| Formula | Space group | System | Method | Remark | Result |
|---|---|---|---|---|---|
| sapphire (aluminum oxide) | - | Ni at an interstitial site (Ni_i), net spin 1 μB at charge +1 and 0 μB at charge 0 | HISS | one vibration describes it poorly; such values missed their lab check | Huang–Rhys factor S for relaxation in charge state +1 from the geometry of charge state 0 80; energy of the effective phonon mode at charge +1, 1D configuration coordinate for the +1/0 transition 27 meV; Huang–Rhys factor S for relaxation in charge state 0 from the geometry of charge state +1 62; energy of the effective phonon mode at charge 0, 1D configuration coordinate for the +1/0 transition 30 meV; PL band width W(0 K) for hole capture by the 0 state 0.59 eV |
| α-quartz SiO2 | P3221 | Zr on Si's site next to interstitial H, net spin 1 μB at charge 0 and 0 μB at charge -1, in a metastable form at charge -1 | r²SCAN | one charge is never the lowest (negative U); one vibration describes it poorly; such values missed their lab check | Huang–Rhys factor S for relaxation in charge state 0 from the geometry of charge state -1 58; energy of the effective phonon mode at charge 0, 1D configuration coordinate for the 0/-1 transition 46 meV; Huang–Rhys factor S for relaxation in charge state -1 from the geometry of charge state 0 56; energy of the effective phonon mode at charge -1, 1D configuration coordinate for the 0/-1 transition 41 meV; PL band width W(0 K) for hole capture by the -1 state 0.52 eV |
| zinc-blende GaAs | F-43m | Se on As's site next to a vacancy of As, net spin 0 μB at charge +2 and 1 μB at charge +1 | HSE | one charge is never the lowest (negative U); the pair isn't bound at some charges; one vibration describes it poorly; such values missed their lab check | Huang–Rhys factor S for relaxation in charge state +2 from the geometry of charge state +1 49; energy of the effective phonon mode at charge +2, 1D configuration coordinate for the +2/+1 transition 11 meV; Huang–Rhys factor S for relaxation in charge state +1 from the geometry of charge state +2 37; energy of the effective phonon mode at charge +1, 1D configuration coordinate for the +2/+1 transition 14 meV |
| monoclinic ZrO2 | P21/c | N on O's site, on the O site with 3 Zr neighbours at a mean 2.09 Å, net spin 0 μB at charge +1 and 1 μB at charge 0 | HSE | one charge is never the lowest (negative U); a lower electronic state was found; one vibration describes it poorly; such values missed their lab check | Huang–Rhys factor S for relaxation in charge state +1 from the geometry of charge state 0 31; energy of the effective phonon mode at charge +1, 1D configuration coordinate for the +1/0 transition 78 meV; energy of the effective phonon mode at charge 0, 1D configuration coordinate for the +1/0 transition 39 meV |
| zircon (ZrSiO4) | - | N incorporated on the O sublattice (N_O), net spin 0 μB at charge +5 and 1 μB at charge +4, in a metastable form at charge +4 | DD-r2SCAN | it has rearranged away from the named sites; the same atoms are lower as another defect; a lower electronic state was found; an unsure charge correction; one vibration describes it poorly; such values missed their lab check | Huang–Rhys factor S for relaxation in charge state +5 from the geometry of charge state +4 53; energy of the effective phonon mode at charge +5, 1D configuration coordinate for the +5/+4 transition 69 meV; Huang–Rhys factor S for relaxation in charge state +4 from the geometry of charge state +5 6.9; energy of the effective phonon mode at charge +4, 1D configuration coordinate for the +5/+4 transition 63 meV; full width at half maximum of the emission band at 0 K for electron capture at charge +5 0.41 eV |
| wurtzite aluminum nitride | - | Mg incorporated on the Al sublattice next to H at an interstitial site (Mg_Al–H_i), net spin 0 μB at charge 0 and 1 μB at charge -1, in a metastable form at charge -1 | HISS | one charge is never the lowest (negative U); one vibration describes it poorly; from an extrapolated curve; such values missed their lab check | Huang–Rhys factor S for relaxation in charge state -1 from the geometry of charge state 0 25 |
| zinc-blende ZnTe | - | vacancy on the Te sublattice (V_Te), net spin 0 μB at charge +2 and 1 μB at charge +1 | HSE | one charge is never the lowest (negative U); one vibration describes it poorly; such values missed their lab check | Huang–Rhys factor S for relaxation in charge state +2 from the geometry of charge state +1 100; energy of the effective phonon mode at charge +2, 1D configuration coordinate for the +2/+1 transition 9 meV; Huang–Rhys factor S for relaxation in charge state +1 from the geometry of charge state +2 60; energy of the effective phonon mode at charge +1, 1D configuration coordinate for the +2/+1 transition 10 meV; PL band width W(0 K) for hole capture by the +1 state 0.24 eV |
| ordered Hf0.5Zr0.5O2 | Pc | N at an interstitial site (N_i), net spin 1 μB at charge 0 and 0 μB at charge -1 | DD-r2SCAN | one vibration describes it poorly; such values missed their lab check | Huang–Rhys factor S for relaxation in charge state 0 from the geometry of charge state -1 58; energy of the effective phonon mode at charge 0, 1D configuration coordinate for the 0/-1 transition 28 meV; Huang–Rhys factor S for relaxation in charge state -1 from the geometry of charge state 0 39; energy of the effective phonon mode at charge -1, 1D configuration coordinate for the 0/-1 transition 40 meV; full width at half maximum of the emission band at 0 K for electron capture at charge 0 0.39 eV |
| c-indium(III) oxide | - | Se incorporated on the O sublattice (Se_O), net spin 0 μB at charge +6 and 1 μB at charge +5 | HSE | it has rearranged away from the named sites; one charge is never the lowest (negative U); an unsure charge correction; one vibration describes it poorly; from an extrapolated curve; such values missed their lab check | Huang–Rhys factor S for relaxation in charge state +5 from the geometry of charge state +6 62 |
| monoclinic HfO2 | P21/c | interstitial Fe, net spin 3 μB at charge +1 and 2 μB at charge 0 | DD-r2SCAN | one vibration describes it poorly; from an extrapolated curve; such values missed their lab check | Huang–Rhys factor S for relaxation in charge state 0 from the geometry of charge state +1 64 |
| IGZO (InGaZnO4) | P2/m | Hf incorporated on the In sublattice next to F at an interstitial site (Hf_In–F_i), with its cations ordered, on the In site with 6 O neighbours at a mean 2.19 Å, net spin 0 μB at charge +2 and 1 μB at charge +1 | r²SCAN | the same atoms are lower as another defect; a lower electronic state was found; one charge would lose its carrier to a band; one vibration describes it poorly; from an extrapolated curve; such values missed their lab check | Huang–Rhys factor S for relaxation in charge state +1 from the geometry of charge state +2 110 |
| beta-silicon nitride | - | Ti incorporated on the Si sublattice next to H at an interstitial site (Ti_Si–H_i), net spin 1 μB at charge 0 and 0 μB at charge -1, in a metastable form at charge 0 | HISS | a lower electronic state was found; one vibration describes it poorly; such values missed their lab check | Huang–Rhys factor S for relaxation in charge state 0 from the geometry of charge state -1 16; energy of the effective phonon mode at charge 0, 1D configuration coordinate for the 0/-1 transition 159 meV; Huang–Rhys factor S for relaxation in charge state -1 from the geometry of charge state 0 50; energy of the effective phonon mode at charge -1, 1D configuration coordinate for the 0/-1 transition 76 meV |